[RPBE] N diffusion along the coincidence interface of Rh(111) with TiN(001), matched at 16:11 surface cells, rotated by 4.3°, TiN strained by 2.4% and -0.8% (remark: the same calculation in r2SCAN missed its lab check; an idealized interface): energy of the substitutional N above the most stable state of N there = 0.89 eV, energy of the interstitial N above the most stable state of N there = 0.00 eV